We ran r2SCAN on amorphous indium zinc oxide (1:2 In:Zn) with one O replaced by N (at an O site originally bonded to Zn at 2.00 Å, In at 2.08 Å, Zn at 2.09 Å, In at 2.09 Å) (remark: a learned potential made the glass; not checked against measurements, and a related check on crystals missed; the RPA puts such levels lower in energy; one site in one model; may include the glass's own relaxation) and found that its Ec − ε(+1/−1) is 0.18 eV.
When substitutional S on the N site (S_N) in freestanding monolayer h-BN is calculated with r2SCAN+rVV10+SOC (remark: the conduction band edge is a weakly bound state; such values missed their lab check), the Ec − ε(+1/0) is 2.52 eV and the Ec − ε(0/−1) is 0.90 eV.
We ran HSE06 on amorphous indium gallium zinc oxide (In:Ga:Zn = 1:2:1 in atomic ratio) with interstitial hydrogen (171-atom sample no. 3) (remark: a learned potential made the glass; not checked against measurements; the RPA puts such levels lower in energy) and found that its energy below the CB edge at which the formation energies of the most stable +1 site and the most stable -1 site cross (hydride only for charge -1) is -0.74 eV and its trap depth below EC of the (+1/-1) level, with the energetically preferred site taken for each charge is -0.62 eV.
When O_i in a-In2O3 (at a site where it rests at charge 0 as a peroxide ion, with O bonded to In at 2.24 Å, In at 2.37 Å, In at 2.47 Å, and O bonded to In at 2.28 Å, In at 2.29 Å, In at 2.31 Å) is calculated with HISS (remark: a learned potential made the glass; not checked against measurements, and a related check on crystals missed; a single hole may be bound too weakly; one site in one model), the Ec − ε(0/−1) is 0.47 eV, the Ec − ε(−1/−2) is 1.17 eV, the ε(0/−1) − Ev is 2.60 eV and the ε(−1/−2) − Ev is 1.90 eV.
We ran HSE06 (relaxed in HSE06) on O interstitial in low-density amorphous InGaZnO4 (5.24 g/cm³) (at a site where it rests at charge 0 as a peroxide ion, with O bonded to Ga at 1.93 Å, Zn at 2.25 Å, In at 2.48 Å, and O bonded to Zn at 2.11 Å, In at 2.15 Å, Zn at 2.38 Å) (remark: a learned potential made the glass; not checked against measurements, and a related check on crystals missed; the RPA puts such levels lower in energy; one site in one model) and found that its Ec − ε(0/−2) is 1.19 eV.
When interstitial O in amorphous In-Ga-Zn oxide (In:Ga:Zn = 1:1:2) (mean over sites) is calculated with HSE06 (relaxed in HSE06) (remark: a learned potential made the glass; not checked against measurements, and a related check on crystals missed; the RPA puts such levels lower in energy), the Ec − ε(0/−2) is 1.06 eV.
We ran r2SCAN on interstitial O2 in amorphous In-Ga-O (In:Ga = 1:5) (at a site beside a void where it rests at charge 0 as a triplet O2 molecule, with O bonded to no metal, and O bonded to no metal) (remark: a learned potential made the glass; not checked against measurements, and a related check on crystals missed; one site in one model) and found that its Ec − ε(0/−1) is 0.90 eV.
We ran HISS on self-trapped holes (a peroxide at charge +2) in amorphous In-Ga-Zn oxide (In:Ga:Zn = 10:1:1) (on atoms within a few Å of an O site at the top of the valence band, originally bonded to Zn at 1.87 Å, In at 2.05 Å, In at 2.32 Å) (remark: a learned potential made the glass; not checked against measurements, and a related check on crystals missed; one site in one model) and found that its Ec − ε(+2/0) is 1.56 eV and its ε(+2/0) − Ev is 1.42 eV.